Computed values

When a two-dimensional crystal of WMoSeTe3 (space group No. 12) (2-layer stack) is calculated with rev-vdW-DF2, the average nearest-neighbor distance is 2.639 Å, the thickness d from the bottommost to the topmost atom is 10.59 Å and the average interlayer distance d is 6.907 Å.
We ran DFT-PBEsol on a B20 rhodium germanide(001) slab (thickness t = 4.8 Å) and found that its average nearest-neighbor distance is 2.462 Å, its height difference between the highest and lowest nuclei in the film is 3.049 Å and its minimum atomic pair distance r_min is 2.459 Å.
When a nickel monoboride(001) slab (space group No. 63) (thickness t = 10.4 Å) is calculated with DFT-PBEsol, the average nearest-neighbor distance is 1.929 Å, the height difference between the highest and lowest nuclei in the film is 8.827 Å and the minimum atomic pair distance r_min is 1.787 Å.
We ran DFT-PBE on an AlMo(010) slab (space group No. 65) (thickness t = 8.7 Å) and found that its average nearest-neighbor distance is 2.651 Å, its height difference between the highest and lowest nuclei in the film is 6.713 Å and its minimum atomic pair distance r_min is 2.594 Å.